compound & symmetry & case & functional & remark & result \\
\hline
CdAs & Pbca & +1.6% biaxial strain in the (001) plane & GGA-PBEsol & - & energy relative to the unstrained cell 3.392 meV/atom; mean in-plane stress, positive in tension 1.577 GPa \\
Cd₇SSe₂Te₄ & Cm & ε_biax = -1.6% in the (001) plane & GGA-PBE & - & energy relative to the unstrained cell 2.538 meV/atom; mean in-plane stress, positive in tension -0.698 GPa \\
Ni₅Al₃ & Cmmm & ε_biax = -3% in the (001) plane & LDA & - & energy relative to the unstrained cell 21.97 meV/atom; mean in-plane stress, positive in tension -11.33 GPa \\
C15 Laves phase TaV₂ & - & -1.5% [001] uniaxial strain & GGA-PBE & - & energy relative to the unstrained cell 1.176 meV/atom; uniaxial stress, positive in tension -1.854 GPa \\
In₃PSb₂ & Imm2 & -0.75% [100] uniaxial strain & revPBE & - & energy relative to the unstrained cell 0.471 meV/atom; uniaxial stress, positive in tension -0.454 GPa \\
CuNi₃In₂ & P-6m2 & ε_biax = +1% in the (0001) plane & SevenNet-l3i5 (machine-learned potential) & - & energy relative to the unstrained cell 2.113 meV/atom; mean in-plane stress, positive in tension 2.077 GPa \\
Ga3Te2Se & - & sheet, +1.5% biaxial strain in its plane & GGA-PBE & - & energy relative to the unstrained cell 2.632 meV/atom; mean in-plane stress, positive in tension 0.792 N/m \\
ordered Mg₀.₅Zn₀.₅O & Pm & [001]–[010] shear strain: +2.25% & rigid-ion Morse (force field) & - & energy relative to the unstrained cell 0.551 meV/atom; shear stress 0.660 GPa \\
InN & F-43m & ε_biax = -1.5% in the (001) plane & LDA & - & energy relative to the unstrained cell 3.103 meV/atom; mean in-plane stress, positive in tension -2.217 GPa \\
CoNi₂Cu₃Sn₂ & Pm & +1.5% [100] uniaxial strain & MACE-MPA-0 (machine-learned potential) & - & energy relative to the unstrained cell 1.266 meV/atom; uniaxial stress, positive in tension 1.978 GPa \\
Ag₃Cu₃Sn₂ & Pm & ε_biax = +1.5% in the (001) plane & PET-OMAD-S (machine-learned potential) & - & energy relative to the unstrained cell 3.048 meV/atom; mean in-plane stress, positive in tension 1.951 GPa \\
FeGa2S4 & - & sheet, +2.25% biaxial strain in its plane & GGA-PBEsol & doubtful & energy relative to the unstrained cell 6.701 meV/atom \\
AgP₂BiSe₆ & - & two-dimensional structure, under an in-plane biaxial strain of +3% & PET-MAD-S 1.6 (machine-learned potential) & - & energy relative to the unstrained cell 10.97 meV/atom; mean in-plane stress, positive in tension 1.443 N/m \\
D022 TaAl3 & I4/mmm & -2% uniaxial strain along [001] & PET-OMat-S (machine-learned potential) & - & energy relative to the unstrained cell 4.707 meV/atom; uniaxial stress, positive in tension -4.893 GPa \\
ordered Mg₀.₂Zn₀.₈O & Cm & ε_biax = +0.5% in the (100) plane & PET-OMAD-S (machine-learned potential) & - & energy relative to the unstrained cell 0.373 meV/atom; mean in-plane stress, positive in tension 0.966 GPa \\
ScAlIn₂N₄ & P2/m & ε_biax = -1% in the (001) plane & PET-OMAD-S (machine-learned potential) & - & energy relative to the unstrained cell 3.054 meV/atom; mean in-plane stress, positive in tension -4.405 GPa \\